DFT results

- Mo2 Nb3 W1 (space group No. 74): r²SCAN ε2^inter(3 eV) 21, ε2^inter(5 eV) 21
- N1 Sc2 Te1 (space group No. 166): r²SCAN ε2^inter(0.5 eV) 2.9, ε2^inter(0.75 eV) 7.4, ε2^inter(1 eV) 12, ε2^inter(1.25 eV) 9.8, ε2^inter(1.5 eV) 5.9, ε2^inter(2 eV) 8.3
- CsRhIrSb2 (space group I-4m2): r²SCAN+rVV10 ε2^inter(0.5 eV) 4.5, ε2^inter(0.75 eV) 7.4, ε2^inter(1 eV) 7.8, ε2^inter(1.25 eV) 7.7, ε2^inter(1.5 eV) 8.6, ε2^inter(2 eV) 15
- Pa2NiSi3 (space group Pmm2): r²SCAN ε2^inter(0.5 eV) 77, ε2^inter(0.75 eV) 55, ε2^inter(1 eV) 32, ε2^inter(1.25 eV) 25, ε2^inter(1.5 eV) 22, ε2^inter(2 eV) 21
- Bi1 P1 Sb1 (space group No. 2): r²SCAN+rVV10 ε2^inter(3 eV) 20, ε2^inter(5 eV) 6.6
- Ag5 Ga7 Sr1 (space group No. 44): r²SCAN ε2^inter(3 eV) 13, ε2^inter(5 eV) 3.8
- In4 Rh2 Sc3 (space group No. 174): r²SCAN ε2^inter(3 eV) 15, ε2^inter(5 eV) 8.5
- Bi1 Mg1 Pt5 (space group No. 123): r²SCAN ε2^inter(3 eV) 13, ε2^inter(5 eV) 5.4
- N3 Sn1 Y4 (space group No. 194): r²SCAN ε2^inter(0.5 eV) 28, ε2^inter(0.75 eV) 25, ε2^inter(1 eV) 24, ε2^inter(1.25 eV) 24, ε2^inter(1.5 eV) 15, ε2^inter(2 eV) 6.5
- C5 Nb5 Ti1 (space group No. 12): r²SCAN ε2^inter(0.5 eV) 54, ε2^inter(0.75 eV) 40, ε2^inter(1 eV) 33, ε2^inter(1.25 eV) 29, ε2^inter(1.5 eV) 22, ε2^inter(2 eV) 22
- Ge4 Li4 Nd3 (space group No. 71): r²SCAN ε2^inter(0.5 eV) 25, ε2^inter(0.75 eV) 18, ε2^inter(1 eV) 15, ε2^inter(1.25 eV) 14, ε2^inter(1.5 eV) 14, ε2^inter(2 eV) 16
- C3 Sc3 W1 (space group No. 63): r²SCAN ε2^inter(3 eV) 9.1, ε2^inter(5 eV) 8.6
- Ca2Pd5InAl2 (space group P4/mbm): r²SCAN ε2^inter(0.5 eV) 95, ε2^inter(0.75 eV) 57, ε2^inter(1 eV) 43, ε2^inter(1.25 eV) 35, ε2^inter(1.5 eV) 20, ε2^inter(2 eV) 12
- Ti8C3Sb2N3 (space group P-3m1): r²SCAN ε2^inter(3 eV) 12, ε2^inter(5 eV) 8.9
- As3 La8 P1 Te4 (space group No. 166): r²SCAN+rVV10 ε2^inter(3 eV) 5.7, ε2^inter(5 eV) 8.6
- Au1 Ni1 Pd1 Sn1 (space group No. 216): r²SCAN ε2^inter(3 eV) 9.8, ε2^inter(5 eV) 6.9
- Fe1 N2 Ti4 (space group No. 63): r²SCAN ε2^inter(3 eV) 18, ε2^inter(5 eV) 9.6
- Ge2 Pd1 Y3 Zn3 (space group No. 189): r²SCAN ε2^inter(0.5 eV) 14, ε2^inter(0.75 eV) 35, ε2^inter(1 eV) 24, ε2^inter(1.25 eV) 22, ε2^inter(1.5 eV) 17, ε2^inter(2 eV) 19
- CaAgSn2 (space group Cmcm): r²SCAN ε2^inter(0.5 eV) 43, ε2^inter(0.75 eV) 33, ε2^inter(1 eV) 32, ε2^inter(1.25 eV) 23, ε2^inter(1.5 eV) 18, ε2^inter(2 eV) 18
- Ce2 Ni5 Zn2 (space group No. 166): r²SCAN ε2^inter(3 eV) 15, ε2^inter(5 eV) 7.0
- Al1 Ni7 P2 (space group No. 139): r²SCAN ε2^inter(0.5 eV) 44, ε2^inter(0.75 eV) 37, ε2^inter(1 eV) 48, ε2^inter(1.25 eV) 43, ε2^inter(1.5 eV) 33, ε2^inter(2 eV) 19
- La2 Ni1 Rh2 Sc1 Sn3 (space group No. 38): r²SCAN ε2^inter(3 eV) 16, ε2^inter(5 eV) 9.3
- Nb12InSb3 (space group Pmmm): r²SCAN ε2^inter(3 eV) 22, ε2^inter(5 eV) 9.6
- ScAg2In4 (space group P4/mmm): r²SCAN ε2^inter(0.5 eV) 32, ε2^inter(0.75 eV) 27, ε2^inter(1 eV) 35, ε2^inter(1.25 eV) 32, ε2^inter(1.5 eV) 32, ε2^inter(2 eV) 24
- Au12 Ba2 Pt5 (space group No. 166): r²SCAN ε2^inter(3 eV) 13, ε2^inter(5 eV) 5.0
- As1 Sb1 Sc2 Zr2 (space group No. 107): r²SCAN ε2^inter(3 eV) 11, ε2^inter(5 eV) 9.7
- Au2 La1 (space group No. 141): r²SCAN ε2^inter(0.5 eV) 87, ε2^inter(0.75 eV) 43, ε2^inter(1 eV) 30, ε2^inter(1.25 eV) 20, ε2^inter(1.5 eV) 14, ε2^inter(2 eV) 13
- Ir1 La1 O1 P1 (space group No. 129): r²SCAN ε2^inter(3 eV) 7.6, ε2^inter(5 eV) 5.3
- CaGaAl (space group P63mc): r²SCAN ε2^inter(0.5 eV) 6.4, ε2^inter(0.75 eV) 1.5, ε2^inter(1 eV) 1.1, ε2^inter(1.25 eV) 12, ε2^inter(1.5 eV) 27, ε2^inter(2 eV) 47
- AuAsSe (space group P1): r²SCAN ε2^inter(3 eV) 11, ε2^inter(5 eV) 9.9
- B1 Ru1 (space group No. 109): r²SCAN ε2^inter(0.5 eV) 26, ε2^inter(0.75 eV) 8.3, ε2^inter(1 eV) 5.2, ε2^inter(1.25 eV) 6.0, ε2^inter(1.5 eV) 21, ε2^inter(2 eV) 19
- Sc2PdGa8 (space group P4/mmm): r²SCAN ε2^inter(3 eV) 16, ε2^inter(5 eV) 7.4